| Formula | Space group | System | Method | Result |
|---|---|---|---|---|
| NbPdSi | Imma | - | r2SCAN | formation energy from the elements -0.52 eV atom⁻¹ |
| Lu3PdNi2 | P4/mmm | ε_biax = +1% in the (100) plane | r2SCAN+rVV10 | mean atomic volume 18.3 A^3/atom |